Mg2Y3Zn (P-3m1) / hybrid DFT (HSE06) / N(E) within ~0.2 eV of E$_{F}$ 0.848 states/eV per atom / Voigt–Reuss–Hill shear modulus 32.72 GPa / Hill Young's modulus E$_{H}$ 79.96 GPa / single-crystal elastic constant C11 102.6 GPa / single-crystal elastic constant C12 26.38 GPa / single-crystal elastic constant C13 15.44 GPa
Ca2Au2PSb (P3m1), at 4 GPa / HSEsol+SOC / N(E) within ~0.2 eV of E$_{F}$ 0.013 states/eV per atom
In$_{2}$PtAg (P4/mmm) / HISS+SOC / N(E) within ~0.2 eV of E$_{F}$ 0.237 states/eV per atom
Pb2CuAuO4 (P4/mmm) / DFT (r2SCAN) (remark: doubtful) / N(E) within ~0.2 eV of E$_{F}$ 0.422 states/eV per atom
Sc$_{2}$RuZn$_{2}$ (I4/mmm) / DFT (r2SCAN) (remark: doubtful) / N(E) within ~0.2 eV of E$_{F}$ 0.279 states/eV per atom
Zr$_{3}$Sb$_{2}$ (R-3m) / DFT (r2SCAN) / N(E) within ~0.2 eV of E$_{F}$ 0.868 states/eV per atom
HfW (P2$_{1}$/m), on the lattice of TiW / TM / N(E) within ~0.2 eV of E$_{F}$ 0.886 states/eV per atom / Fermi velocity averaged over the Fermi surface 4.494 10⁵ m/s
FePd$_{2}$Cu (P4/mmm) / rev-vdW-DF2 / N(E) within ~0.2 eV of E$_{F}$ 0.697 states/eV per atom / Fermi velocity averaged over the Fermi surface 4.323 10⁵ m/s / electron spin polarization in an energy window around E$_{F}$ -53.91 % / largest single-site spin moment (m$_{max}$) 2.951 μB
La$_{4}$SnSe$_{3}$ (I4/mmm), -0.8% uniaxial strain along [100] / optB88-vdW / N(E) within ~0.2 eV of E$_{F}$ 0.488 states/eV per atom
CrB-type yttrium monosilicide, +1.6% uniaxial strain along [100] / hybrid DFT (HSE06) / N(E) within ~0.2 eV of E$_{F}$ 0.420 states/eV per atom / Fermi velocity averaged over the Fermi surface 5.460 10⁵ m/s / strain energy 2.324 meV/atom / stress along the uniaxial loading direction (positive for tension) 2.196 GPa
RhPt$_{2}$Sn$_{2}$ (P-3m1), on the lattice of RhPt2Ga2 / DFT (PBEsol) / N(E) within ~0.2 eV of E$_{F}$ 0.607 states/eV per atom
L12 Pt$_{3}$Al / hybrid DFT (HSE06) / N(E) within ~0.2 eV of E$_{F}$ 0.562 states/eV per atom / Fermi velocity averaged over the Fermi surface 4.547 10⁵ m/s